DFT results

| Compound | Symmetry | Case | Theory | Computed energy band gap [eV] |
|---|---|---|---|---|
| LiF2H | R-3m | (11-20) plane strained biaxially by +1.5% | GW (G0W0@PBEsol) | 12.53 |
| Sn4Ge2Se3Te3 | P2/m | (001) plane strained biaxially by -1% | DFT-r2SCAN | 0.00 |
| SnGeTe3 | P-31m | (0001) plane strained biaxially by -2% | DFT-HSE06 | 0.00 |
| Rb2SCl4 | I4/mmm | - | rSCAN | 2.51 |